Calculated properties

amorphous InGaZnO4, O atom (bonded to 1 In and 3 Zn; 3.43 Å from the defect) at an O vacancy (charge 0; the missing O was bonded to 3 In and 1 Zn; nearest metals Zn at 1.6 Å, In at 1.6 Å, In at 2.3 Å, In at 2.5 Å and Ga at 3.6 Å) by LAK on r2SCAN geometries (remark: such values missed their lab check; a learned potential made the glass) => quadrupole coupling C_Q of ¹⁷O 3.05 MHz